Simulation summary

Q: What does hybrid DFT (HSE06) give for the (11$\bar{2}$0) surface plane of VBaF$_{6}$ (R$\bar{3}$m, rhombohedral) (7.4 Å film)?
A: The maximum local spin moment is 0.822 μ_B.

Q: What does hybrid DFT (HSE06) give for FeLiCl$_{4}$ (I$\bar{4}$, tetragonal)?
A: The maximum local spin moment is 3.908 μ_B.

Task: estimate the hybrid DFT (HSE06) result for a (110) slab of CuK$_{2}$O$_{2}$ (about 11 Å thick (on the ordered crystal's own axes), with Co for the outermost Cu).
Answer: maximum local spin moment 2.438 μ_B

Task: estimate the DFT (r2SCAN) result for $\mathrm{Ir_{Cu}}$ in 2H-CuYO$_{2}$ (P6$_{3}$/mmc, hexagonal) (12.5% Ir) (remark: doubtful: differences from other cells or methods may come from unequal k-meshes, smearings or other settings).
Answer: maximum local spin moment 1.126 μ_B

Task: estimate the DFT-PBEsol result for Y2MnAsO8 (I-4m2, No. 119).
Answer: maximum local spin moment 1.432 μ_B

Task: estimate the DFT-PBEsol result for TiAgF6 (P-1).
Answer: maximum local spin moment 0.592 μ_B

Q: What does DFT (LDA) give for TlDySe$_{2}$ (R$\bar{3}$m, rhombohedral)?
A: The maximum local spin moment is 5.004 μ_B.

Q: What does HISS give for NpSbTe (P4/nmm, tetragonal)?
A: The maximum local spin moment is 3.813 μ_B.

Q: What does DFT-PBEsol give for the (110) surface plane of CuGd$_{3}$O$_{6}$ (P$\bar{1}$, triclinic) (11.8 Å film)?
A: The maximum local spin moment is 6.839 μ_B.

Q: What does HSEsol give for TaFeBa$_{2}$O$_{6}$ (P4/mmm, tetragonal) (remark: not the ground state)?
A: The maximum local spin moment is 4.168 μ_B.

Q: What does DFT (r2SCAN) give for the (11-20) surface of CsScMnBr6 (P312) (3.4 Å film)?
A: The maximum local spin moment is 4.441 μ_B.

Task: estimate the HSEsol result for a 2D sheet of Mn$_{2}$GeI$_{6}$ (P$\bar{3}$1m, trigonal) (1 layer) (remark: not the ground state).
Answer: maximum local spin moment 4.535 μ_B

Q: What does PBEsol+SOC give for CeKSiS$_{4}$ (P2$_{1}$, monoclinic) (remark: doubtful: the moment doesn't fit the electron count, so bands are partly filled on this k-mesh)?
A: The maximum local spin moment is 0.903 μ_B and the max. abs. orbital moment on a single atom is 0.833 μ_B.

Task: estimate the r2SCAN+rVV10 result for the (110) surface plane of ZnNiCoGe (F$\bar{4}$3m, cubic) (6.0 Å film).
Answer: maximum local spin moment 1.460 μ_B

Task: estimate the AK13 result for Cu$_{5}$Sc$_{5}$O$_{13}$ (P1, triclinic).
Answer: maximum local spin moment 0.548 μ_B

Q: What does optB88-vdW give for FeLa$_{2}$LiO$_{6}$ (R$\bar{3}$, rhombohedral) (remark: not the ground state)?
A: The maximum local spin moment is 2.319 μ_B.